DFT results

AsH2O10PZn4 (P1) was studied in DFT-PBEsol, where its density equals 4.377 g/cm³, its mean distance to the nearest neighbour equals 1.560 Å, its lattice constant a equals 5.535 Å, its lattice constant b equals 5.739 Å, its lattice constant c equals 6.663 Å and its mean distance from P to its 4 nearest neighbours equals 1.555 Å. Within DFT-r2SCAN, GaBSb2 (R3m) is found to have a density of states within about 0.2 eV of the Fermi level of 0.037 states/eV per atom. Within PBE+D3(BJ), a neutral H interstitial in MoVS2Te2 (P3m1) (24-atom cell) is found to have a largest shift of a host atom of 0.074 Å. An isolated sheet of InTe (indium monotelluride) (R3m) (thickness of 3 layers) was studied in HSE06@PBE (remark: doubtful), where its ionization energy equals 5.09 eV. Cd3F2Br4 (I4/mmm) was studied in PBEsol+D3(BJ), where its volume equals 28.8 Å³/atom. a (11-20)-oriented C3NbTaTi surface (P3m1) (t_film = 6.2 Å) was studied in DFT-PBE, where its density of states within about 0.2 eV of the Fermi level equals 0.458 states/eV per atom. Within DFT (LDA), a sheet of Ga2TeSe (remark: doubtful: it includes the strain energy of another functional's geometry) is found to have an energy of mixing from GaSe and GaTe as such sheets of 8.927 meV/atom. Within optB88-vdW, a (100)-oriented Ge2Pd2Sr surface (I4/mmm) (t_film = 8.7 Å) (remark: doubtful: it includes the strain energy of another functional's geometry) is found to have a surface energy of 0.99 J/m2. AlGaP2 (P-4m2) was studied in DFT-PBE, where its volume equals 20.9 Å³/atom. Ni substituting for Fe in BaFe2Al9 (P6/mmm) (1 in 4) was studied in DFT-r2SCAN, where its lattice constant a equals 7.919 Å, its lattice constant c equals 3.950 Å, its mean distance from the doped site to its 9 nearest neighbours equals 2.475 Å and its change in volume per atom equals -0.234 %. Within PBE0, selenium substituting for sulfur in KFeS2 (potassium dithioferrate) (C2/c) (substitution level 1/16) is found to have a computed widest gap near the Fermi level of 3.326 eV, a computed gap between filled and empty levels of 3.326 eV and a largest spin moment on one atom of 3.545 μB. Measurements on undoped KFeS2 (C2/c) find a band gap of 0.35 eV. A neutral niobium vacancy defect in Heusler AlNbRu2 (32-atom cell, chemical potentials of the pure elements) was studied in DFT-PBE, where its formation energy equals 4.49 eV. Within DFT-PBEsol, a (111)-oriented L12 AuCu3 surface (t_film = 8.6 Å) (remark: doubtful: the k-mesh, or the interpolation on it, may be too coarse) is found to have a density of states within about 0.2 eV of the Fermi level of 0.200 states/eV per atom. Within MACE-MPA-0 (machine-learned potential), a neutral lithium vacancy defect (next to 5 Li and 3 Sn) in Li5Sn2 (R-3m) (28-atom simulation cell, Sn-rich chemical potentials) is found to have a formation energy of 0.36 eV. Within DFT-PBE, the (010) surface of FeB-type TiSi (Pnma) (7.3 Å film) is found to have a work function of 3.95 eV. Cu4Al (R-3m) was studied in DFT-r2SCAN, where its density of states within about 0.2 eV of the Fermi level equals 0.283 states/eV per atom. Within PBE+D3(BJ), HfS4Se2Zr2 (Cm) is found to have a bulk modulus of 38 GPa. Nickel substituting for cadmium in CdLiPt6 (P4/mmm) (substitution level 1/4) was studied in DFT-PBEsol, where its density of states within about 0.4 eV of the Fermi level equals 0.800 states/eV per atom and its spin polarisation near the Fermi level equals -1.64 %. A (11-20) film of CaMg (about 7 Å thick ({110} on the underlying cubic axes), with Li for the outermost Ca) was studied in DFT-PBE, where its density of states within about 0.2 eV of the Fermi level equals 0.873 states/eV per atom. Within DFT-r2SCAN, In substituting for Cd (next to 6 Se) in Cd4Se3S (Pm-3m) (12.5% In) (remark: doubtful) is found to have a density of states within about 0.4 eV of the Fermi level of 0.088 states/eV per atom. Within PBE+D3(BJ), a (0001)-oriented alpha-quartz silica surface (P3221) (t_film = 5.4 Å) is found to have an ionization energy of 8.24 eV. Experimentally, SiO2 (amorphous) has an ionisation energy of 9.4 eV. a (100)-oriented AsIn3P2 surface (Imm2) (t_film = 8.3 Å) was studied in revPBE, where its electron affinity equals 3.73 eV. An isolated sheet of SSeSi (P3m1) (thickness of 2 layers) was studied in PBE+D3(BJ), where its mean electron effective mass equals 0.26 m_e. Within DFT-PBEsol, a (11-20)-oriented C2HfSi surface (R3m) (t_film = 4.9 Å) is found to have a surface energy of 1.96 J/m2.